{"compound": "single interstitial Be atom in a-Ir45Ta55", "system": "largest-void insertion with ionic relaxation, mean of the per-site values", "method": "RPBE on r2SCAN geometries", "remark": "the same calculation in r2SCAN missed its lab check; a learned potential made the glass; single hops understate the barrier to diffusion", "minimum single-hop barrier [eV]": 1.22}